Simulation summary

Calculations on a Ga atom (bonded to 4 O at 1.83 to 1.89 Å) (the lower in coupling of 2 such) in amorphous In-Ga-Zn oxide (In:Ga:Zn = 2:3:1) (defect-free, quenched sample 7) with HSE06 on r2SCAN geometries (remark: such values missed their lab check; a learned potential made the glass) yield a ⁷¹Ga quadrupole coupling C_Q (eQV_zz/h) of 17.1 MHz.